Task: estimate the r²SCAN+rVV10 result for monoclinic (P21/c) Hf0.5Zr0.5O2 with In on 12.5% of the cation sites and Ta on 12.5% of the cation sites (stress-free, one quasi-random Hf12Zr12In4Ta4O64 cell).
Answer: effective coordination number of Ta 6.5, mean bond length of Ta 2.041 Å, effective coordination number of O 3.4 and mean bond length of O 2.124 Å